- titanium aluminide in P6̄m2, #187, (0001) biaxial strain, ε = -1%: DFT (PBE) density of states within about 0.2 eV of the Fermi energy 1.234 states/eV per atom, Fermi velocity averaged over the Fermi surface 2.965 10⁵ m/s, energy relative to the unstrained structure 2.472 meV/atom, mean biaxial stress (tension positive) -2.011 GPa
- SnPt₂Li in P6₃/mmc, #194, +1.5% (0001) biaxial strain, out-of-plane dimension fixed: DFT (PBE) (remark: doubtful) density of states within about 0.2 eV of the Fermi energy 0.407 states/eV per atom
- PdPt3SiGe3 in Pm, -1.5% biaxial strain in the (001) plane: DFT (PBE) density of states within about 0.2 eV of the Fermi energy 0.306 states/eV per atom
- MnV₃NbTa in R3m, #160, (0001) biaxial strain, ε = +2%: r2SCAN meta-GGA density of states within about 0.2 eV of the Fermi energy 0.441 states/eV per atom
- CuRu₄Ta₂Ti₃ in P4mm, #99: r2SCAN meta-GGA density of states within about 0.2 eV of the Fermi energy 0.396 states/eV per atom
- YAuO₂ in P3m1, #156: DFT (PBEsol) density of states within about 0.2 eV of the Fermi energy 0.263 states/eV per atom, Fermi velocity averaged over the Fermi surface 3.973 10⁵ m/s
- Al₂In₂N₃Sb in P3m1, #156, -3% (0001) biaxial strain, out-of-plane dimension fixed: r2SCAN+D3(BJ) density of states within about 0.2 eV of the Fermi energy 0.113 states/eV per atom, energy relative to the unstrained structure 29.71 meV/atom, mean biaxial stress (tension positive) -10.17 GPa
- SnSiC₂ in Pmm2, #25: rev-vdW-DF2 density of states within about 0.2 eV of the Fermi energy 0.341 states/eV per atom
- In₂Ni₃Sb₂ in C2/m, #12, applied [100]–[010] shear of +1.5%: DFT-LDA density of states within about 0.2 eV of the Fermi energy 0.496 states/eV per atom
- NiCoTiSi₆ in I4mm, #107: DFT-LDA (remark: doubtful: the k-mesh, or the interpolation on it, may be too coarse) density of states within about 0.2 eV of the Fermi energy 0.356 states/eV per atom
- SnAs in Fm-3m, on the lattice of SnP: PBEsol+SOC density of states within about 0.2 eV of the Fermi energy 0.296 states/eV per atom, Fermi velocity averaged over the Fermi surface 15.56 10⁵ m/s
- Rh₃LaB₂ in P6/mmm, #191: DFT-LDA density of states within about 0.2 eV of the Fermi energy 0.548 states/eV per atom
- RhHfGe in P6̄2m, #189, at 6 GPa: DFT (PBE) density of states within about 0.2 eV of the Fermi energy 0.632 states/eV per atom
- NbTiCrN₃ in P3m1, #156, (112̄0) biaxial strain, ε = -2%: DFT (PBEsol) density of states within about 0.2 eV of the Fermi energy 0.407 states/eV per atom, spin polarization near the Fermi level -6.28 %, highest spin magnetic moment among all atomic sites 2.099 μB, energy relative to the unstrained structure 14.16 meV/atom, mean biaxial stress (tension positive) -12.02 GPa
- Ti2AlN3 in P-3m1, at 8 GPa: PW91 density of states within about 0.2 eV of the Fermi energy 0.254 states/eV per atom
- TaScN₂ in P6₃/mmc, #194, applied [0001]–[11̄00] shear of +4.5%: DFT (PBEsol) density of states within about 0.2 eV of the Fermi energy 0.019 states/eV per atom, energy relative to the unstrained structure 13.76 meV/atom, stress in shear 9.248 GPa